At the r²SCAN level, NiAl (space group C2/m) shows a Ni–Al nearest-neighbor distance of 2.36 Å.
According to r²SCAN, Sn₃In₂ZnAu₄ (space group P3m1, #156) has a real dielectric function ε_1(633 nm) of -22 and an imaginary dielectric function ε_2(633 nm) of 28.
At the r²SCAN level, Pr₅C₂Cl₉ (space group P1̄, #2) (remark: 4f levels left out) shows a hydrostatic pressure coefficient of the energy gap of -52.4 meV/GPa, a calculated slope of E_g versus the natural logarithm of volume of 1.89 eV, a calculated rate of change of the minimum vertical gap with the natural logarithm of volume of 1.87 eV and a bulk modulus under hydrostatic loading of 36.1 GPa.
According to r²SCAN, AgAlSe₂O₈ (space group P3̄, #147) has an energy above the convex hull of 16 meV atom⁻¹, a cohesive energy per atom of 4.00 eV atom⁻¹ and a crystal density of 4.65 g/cm^3.
According to r²SCAN, AlGaCa₂O₅ (space group Ima2, #46) has a Ga–O nearest-neighbor distance of 1.82 Å, an Al–O nearest-neighbor distance of 1.88 Å and a Ca–O nearest-neighbor distance of 2.30 Å.
According to r²SCAN, Ru₂TaZrSi₂ (space group Pm, #6) has a K_0 of 231 GPa.
According to r²SCAN, Ga₃Pd₄Sr₂Si (space group P4̄m2, #115) has a resistivity–mean free path product along the worst axis of 30.2 ×10⁻¹⁶ Ω m².
According to r2SCAN+rVV10, Y₂EuSe₄ (space group Pnma, #62) has a formation energy of -2.26 eV atom⁻¹.
At the r²SCAN level, Cs2NaOs3O12 (space group R-3m) shows an Os–O nearest-neighbor distance of 1.77 Å, a Na–O nearest-neighbor distance of 2.27 Å and a Cs–O nearest-neighbor distance of 3.24 Å.
At the r2SCAN+U level, RbBaPuO4 (space group I4mm) shows a principal EFG component V_zz at the Rb site of -2.13 ×10²¹ V/m², a η_Q(Rb) of 0.00, a Rb quadrupolar coupling magnitude of 6.86 MHz, a maximum rubidium nuclear quadrupole resonance (NQR) frequency of 3.43 MHz, a principal EFG component V_zz at the Ba site of -7.97 ×10²¹ V/m² and a η_Q(Ba) of 0.01.
At the r2SCAN+rVV10 level, C₄H₆ClN₃O₄ (space group P2₁/c, #14) shows a formation energy of -0.18 eV atom⁻¹.
According to r2SCAN+rVV10, Ca₄AsSe₂Cl (space group I4/mmm, #139) has an energy above the convex hull of 3 meV atom⁻¹, a cohesive energy per atom of 4.49 eV atom⁻¹ and a crystal density of 3.47 g/cm^3.
According to r²SCAN, Zn₄PtSr₂Ge₃ (space group P4̄m2, #115) has an unscreened intraband plasma energy of 3.98 eV, a smallest principal Drude plasma energy ħω_p of 2.61 eV, a lowest plasmon energy of 13.11 eV, an α_s (opaque sample) of 45 %, a visible light transmittance of a 10 nm film of 24 % and a hyperbolic bandwidth of 0.00 eV.
At the r2SCAN+rVV10 shifted to the HSE06 gap level, Rb2ZrAs2S6 (space group P-3) shows a calculated absorption edge offset above E_g of 0.05 eV, a direct absorption onset at α = 10 μm⁻¹ of 2.59 eV, a direct-transition absorption coefficient α(589 nm) of 0.00 per μm and a theoretical maximum power conversion efficiency of a 0.5 μm thick solar cell from direct absorption of 11.5 %.
According to r2SCAN+rVV10, C₁₄H₁₈Cl₂N₆O₆Pd (space group P1̄, #2) has a shear modulus of elasticity of 5.2 GPa, an elastic modulus (E) of 13.9 GPa, a Poisson's coefficient ν of 0.33, a crystal density of 1.90 g/cm^3, a bulk modulus under hydrostatic loading of 13.2 GPa and an A^U of 4.9.
At the r²SCAN level, Pd6ZnAl (space group Cmmm) shows an elastic stiffness C44 of 59.3 GPa, an elastic stiffness C55 of 62.9 GPa and an elastic stiffness C66 of 80.1 GPa.